PBEsol predicts that a boron dopant on a carbon site (next to 6 V) in V3WC4 (Pm-3m, No. 221) (12.5% B) has an a of 4.204 Å, a ⟨d⟩ from the doped site to its 6 NNs of 2.168 Å and a volume change per atom of 0.982 %.
r2SCAN predicts that VTaC2 (R-3m) has a DOS within ~0.4 eV of EF of 0.417 states/eV per atom.
PBEsol gives CdSnO3 (C2/m, No. 12) a ΔHf of -1.42 eV/atom.
MACE-MPA-0 (machine-learned potential) predicts that RhCo (P-6m2, No. 187) has a Voigt–Reuss–Hill shear modulus of 116.7 GPa, a VRH Young's modulus of 298.7 GPa, an elastic tensor component C11 of 406.7 GPa, an elastic tensor component C12 of 157.3 GPa, an elastic tensor component C13 of 125.9 GPa and an elastic tensor component C33 of 406.1 GPa.
RPBE predicts that a (110) surface slab of PtNiZn2 (about 9 Å thick ({101} on the underlying tetragonal axes), with Cu for the outermost Ni) (remark: doubtful) has a work function Φ of 4.06 eV.
HSEsol predicts that delafossite AgInO2(11-20) surface (R-3m, No. 166) (9.8 Å film) has a CBM depth below vacuum of 4.19 eV.
WC predicts that a neutral oxygen vacancy (site 1 of 6) in SnCuO2 (Pm, No. 6) (24-atom cell, from the pure elements) (remark: doubtful: it includes the strain energy of another functional's geometry) has a formation energy of 2.62 eV.
SCAN gives a neutral Cu interstitial in BiAsO4 (I41/a) (24-atom cell, from the pure elements) (remark: doubtful: it includes the strain energy of another functional's geometry) a formation energy of 3.71 eV.